DFT results

We ran PBEsol on Bi substituting for Sn in SnSiO4 [Cmmm] (1 in 8) and found that its lattice parameter a is 6.309 Å, its unit-cell parameter b is 6.477 Å, its unit-cell parameter c is 2.969 Å, its mean distance between the dopant and its 6 nearest neighbours is 2.157 Å and its change in average atomic volume is 1.861 %.